Calculated properties

* bilayer of BiTeCl (Te-Bi-Cl from the bottom) on BiTeCl (Cl-Bi-Te from the bottom) in AcB BaC stacking, sites lettered from the bottom, anions in capitals: DFT (LDA) (remark: not checked against measurements) ΔE vs. AcB CbA stacking 91.56 meV per unit cell, distance from the top atomic plane of the lower layer to the bottom atomic plane of the upper layer 3.876 angstrom
* a bilayer of PtSSe (S-Pt-Se from the bottom) on PtSSe (Se-Pt-S from the bottom) in AcB AcB stacking, sites lettered from the bottom, anions in capitals: optB86b-vdW (remark: not checked against measurements; sensitive to the choice of valence shells) ΔE vs. AcB CbA stacking -80.80 meV per unit cell, distance from the top atomic plane of the lower layer to the bottom atomic plane of the upper layer 2.364 angstrom